DFT results

## a-InGaZnO4 (cooling rate 270 K/ps), O atom (of a hydroxyl; neighbours Ga at 1.89 Å (which has 4 O), Zn at 2.00 Å (4 O), In at 2.48 Å (6 O); H at 1.017 Å; 1.02 Å from the defect) at interstitial H (charge +1; as a hydroxyl; nearest metals Zn at 2.4 Å, In at 2.6 Å, Ga at 2.6 Å, In at 2.8 Å and In at 2.9 Å)
r2SCAN with half a core hole results
remark: such values missed their lab check; a learned potential made the glass
O K-edge XANES onset shift (same atom, with defect minus without): 1.89 eV
shift of the intensity-weighted mean energy of the O K-edge absorption vs. the same atom with the defect absent: 1.91 eV